Computed values

| compound | symmetry | case | method | remark | result |
|---|---|---|---|---|---|
| β-Ga2O3 | C2/m | nitrogen–gallium defect pair (N(O)–Ga(i)), charge state +2, Ga site with 4 O neighbours at 1.84–1.87 Å and O site with 3 Ga neighbours at 1.84–1.94 Å | DFT (r2SCAN) | such values missed their lab check | average change in oxygen 1s binding energy from its perfect-crystal value for 2 atoms 2.3 Å from the defect center (initial-state approximation) 0.51 eV; O 1s initial-state CLS (binding-energy scale, perfect-crystal reference) of one atom at a distance of 2.4 Å from the defect centre 0.70 eV; average change in oxygen 1s binding energy from its perfect-crystal value for 2 atoms 3.0 Å from the defect center (initial-state approximation) 1.39 eV; average change in oxygen 1s binding energy from its perfect-crystal value for 2 atoms 3.2 Å from the defect center (initial-state approximation) 0.69 eV; O 1s initial-state CLS (binding-energy scale, perfect-crystal reference) of one atom at a distance of 3.3 Å from the defect centre 1.40 eV; O 1s initial-state CLS (binding-energy scale, perfect-crystal reference) of one atom at a distance of 3.7 Å from the defect centre 0.46 eV |
| ordered Hf0.5Zr0.5O2 | Pc | yttrium–hydrogen defect pair (Y(Zr)–H(i)), polar orthorhombic phase, alternating Hf/Zr (001) layers, charge state 0 | DFT (r2SCAN) | such values missed their lab check | O 1s initial-state CLS (binding-energy scale, perfect-crystal reference) of one atom at a distance of 3.1 Å from the defect centre -0.09 eV; O 1s initial-state CLS (binding-energy scale, perfect-crystal reference) of one atom at a distance of 3.2 Å from the defect centre -0.28 eV; O 1s initial-state CLS (binding-energy scale, perfect-crystal reference) of one atom at a distance of 3.3 Å from the defect centre -0.04 eV; O 1s initial-state CLS (binding-energy scale, perfect-crystal reference) of one atom at a distance of 3.4 Å from the defect centre -0.02 eV; O 1s initial-state CLS (binding-energy scale, perfect-crystal reference) of one atom at a distance of 3.7 Å from the defect centre -0.01 eV; O 1s initial-state CLS (binding-energy scale, perfect-crystal reference) of one atom at a distance of 4.9 Å from the defect centre 0.14 eV |
| InGaZnO4 | P2/m | zinc–vacancy defect pair (ZnGa–VO), net charge +1, row-wise ordering of Ga and Zn, O lattice site surrounded by 2 Ga (d = 1.88–2.15 Å) and 2 Zn (d = 1.97 Å) | DFT (r2SCAN) | such values missed their lab check | O 1s initial-state CLS (binding-energy scale, perfect-crystal reference) of one atom at a distance of 4.5 Å from the defect centre 0.63 eV |
| monoclinic HfO2 | P2_1/c | indium–vacancy defect pair (InHf–VO), q = +1, 3-fold coordinated O site, host O–Hf bond lengths 2.04–2.14 Å | DFT (r2SCAN) | such values missed their lab check | O 1s initial-state CLS (binding-energy scale, perfect-crystal reference) of one atom at a distance of 4.5 Å from the defect centre 0.45 eV; O 1s initial-state CLS (binding-energy scale, perfect-crystal reference) of one atom at a distance of 5.1 Å from the defect centre 0.64 eV |
| alpha-quartz SiO2 | - | carbon–zirconium defect pair (CSi–ZrSi), charge state 0 | DFT (r2SCAN) | such values missed their lab check | O 1s initial-state CLS (binding-energy scale, perfect-crystal reference) of one atom at a distance of 0.7 Å from the defect centre 0.10 eV; O 1s initial-state CLS (binding-energy scale, perfect-crystal reference) of one atom at a distance of 2.0 Å from the defect centre 0.43 eV; O 1s initial-state CLS (binding-energy scale, perfect-crystal reference) of one atom at a distance of 2.4 Å from the defect centre 0.44 eV; initial-state O 1s core-level binding-energy shift relative to the perfect crystal (single atom 2.6 Å from the defect center, lower value of the 2 inequivalent sites at that distance) -0.30 eV; O 1s BE shift vs. defect-free bulk in the initial-state approximation (single atom 2.6 Å from the defect centre, higher-valued of 2 environments at this distance) 0.46 eV; O 1s initial-state CLS (binding-energy scale, perfect-crystal reference) of one atom at a distance of 2.9 Å from the defect centre -0.35 eV |
| wurtzite ZnO | P6_3mc | copper–vacancy defect pair (CuZn–VO), charge state -1 | DFT (r2SCAN) | such values missed their lab check | average change in oxygen 1s binding energy from its perfect-crystal value for 3 atoms 2.6 Å from the defect center (initial-state approximation) -0.75 eV; O 1s initial-state CLS (binding-energy scale, perfect-crystal reference) of one atom at a distance of 3.1 Å from the defect centre -0.51 eV; average change in oxygen 1s binding energy from its perfect-crystal value for 4 atoms 3.3 Å from the defect center (initial-state approximation) -0.45 eV; average change in oxygen 1s binding energy from its perfect-crystal value for 2 atoms 3.6 Å from the defect center (initial-state approximation) -0.40 eV; average change in oxygen 1s binding energy from its perfect-crystal value for 2 atoms 3.7 Å from the defect center (initial-state approximation) -0.37 eV |
| monoclinic ZrO2 | - | germanium–oxygen defect pair (Ge(Zr)–O(i)), q = -2, 3-fold coordinated O site, host O–Zr bond lengths 2.05–2.16 Å | DFT (r2SCAN) | such values missed their lab check | O 1s initial-state CLS (binding-energy scale, perfect-crystal reference) of one atom at a distance of 3.1 Å from the defect centre -0.64 eV; O 1s initial-state CLS (binding-energy scale, perfect-crystal reference) of one atom at a distance of 3.2 Å from the defect centre -0.49 eV; O 1s initial-state CLS (binding-energy scale, perfect-crystal reference) of one atom at a distance of 3.3 Å from the defect centre -0.54 eV; O 1s initial-state CLS (binding-energy scale, perfect-crystal reference) of one atom at a distance of 3.5 Å from the defect centre -0.53 eV; O 1s initial-state CLS (binding-energy scale, perfect-crystal reference) of one atom at a distance of 3.6 Å from the defect centre 0.36 eV; O 1s initial-state CLS (binding-energy scale, perfect-crystal reference) of one atom at a distance of 4.0 Å from the defect centre -0.70 eV |
| alpha-Al2O3 | R-3c | germanium incorporated on the aluminum sublattice (GeAl), charge state -1 | DFT (r2SCAN) | such values missed their lab check | average change in oxygen 1s binding energy from its perfect-crystal value for 3 atoms 2.1 Å from the defect center (initial-state approximation) -0.95 eV; average change in oxygen 1s binding energy from its perfect-crystal value for 3 atoms 2.3 Å from the defect center (initial-state approximation) -0.78 eV; average change in oxygen 1s binding energy from its perfect-crystal value for 2 atoms 3.2 Å from the defect center (initial-state approximation) -0.32 eV; average change in oxygen 1s binding energy from its perfect-crystal value for 2 atoms 4.2 Å from the defect center (initial-state approximation) -0.62 eV |
| bixbyite In2O3 | Ia-3 | Al on In's site next to Si on In's site, charge +1, on the In site with 6 O at 2.18 Å and the In site with 6 O at 2.13 to 2.23 Å | DFT (r2SCAN) | such values missed their lab check | O 1s initial-state CLS (binding-energy scale, perfect-crystal reference) of one atom at a distance of 3.2 Å from the defect centre -0.36 eV; O 1s initial-state CLS (binding-energy scale, perfect-crystal reference) of one atom at a distance of 3.4 Å from the defect centre 0.10 eV; O 1s initial-state CLS (binding-energy scale, perfect-crystal reference) of one atom at a distance of 3.5 Å from the defect centre 0.67 eV; initial-state O 1s core-level binding-energy shift relative to the perfect crystal (single atom 3.6 Å from the defect center, lower value of the 2 inequivalent sites at that distance) 0.13 eV; O 1s BE shift vs. defect-free bulk in the initial-state approximation (single atom 3.6 Å from the defect centre, higher-valued of 2 environments at this distance) 0.47 eV; O 1s initial-state CLS (binding-energy scale, perfect-crystal reference) of one atom at a distance of 4.5 Å from the defect centre 0.51 eV |
| anatase TiO2 | I41/amd | Y on Ti's site next to interstitial H, charge 0 | DFT (r2SCAN) | such values missed their lab check | O 1s initial-state CLS (binding-energy scale, perfect-crystal reference) of one atom at a distance of 3.5 Å from the defect centre -0.32 eV; average change in oxygen 1s binding energy from its perfect-crystal value for 2 atoms 3.8 Å from the defect center (initial-state approximation) -0.03 eV; O 1s initial-state CLS (binding-energy scale, perfect-crystal reference) of one atom at a distance of 4.1 Å from the defect centre 0.05 eV; O 1s initial-state CLS (binding-energy scale, perfect-crystal reference) of one atom at a distance of 5.6 Å from the defect centre -0.20 eV |
| rutile SnO2 | - | fluorine–nitrogen defect pair (FO–NO), charge state 0 | DFT (r2SCAN) | such values missed their lab check | average change in oxygen 1s binding energy from its perfect-crystal value for 4 atoms 2.6 Å from the defect center (initial-state approximation) -0.05 eV; average change in oxygen 1s binding energy from its perfect-crystal value for 4 atoms 3.9 Å from the defect center (initial-state approximation) 0.16 eV; average change in oxygen 1s binding energy from its perfect-crystal value for 3 atoms 4.0 Å from the defect center (initial-state approximation) -0.14 eV; O 1s initial-state CLS (binding-energy scale, perfect-crystal reference) of one atom at a distance of 5.4 Å from the defect centre 0.18 eV |